Computed values

Compound & Symmetry & System & Functional & Result \\
\hline
K2SnNbO6 & Fm-3m & - & r2SCAN & crystal density 4.841 g/cm3; average nearest-neighbor distance 2.166 Å; lattice parameter along the a axis 8.089 Å \\
In$_5$P$_4$Sb & No. 119 & -2% biaxial strain in the (001) plane & PBEsol & lowest q = 0 optical phonon frequency ν$_{opt}$ (minus sign if imaginary) 32.97 cm-1 \\